r²SCAN+U predicts that Cr2Cu2GeO6 [C2/m, no. 12] has a D_calc of 5.18 g/cm³ and an E_compound − E_competing phases of 56 meV atom⁻¹.
r²SCAN+U predicts that CoMgO3Pd [C2/c, no. 15] has a V/N of 10.0 Å³/atom.
r²SCAN+rVV10 predicts that Ag2Bi2O3 [P-1, no. 2] has a D_calc of 9.44 g/cm³, an E_compound − E_competing phases of 75 meV atom⁻¹, a cohesive energy E_c of 3.74 eV/atom and a Fermi-level density of states of 0.07 per eV per atom.
r2SCAN predicts that Pt8Si3 [Pm-3m, no. 221] has a D_calc of 15.65 g/cm³, a cohesive energy E_c of 6.05 eV/atom and a Fermi-level density of states of 0.347 per eV per atom.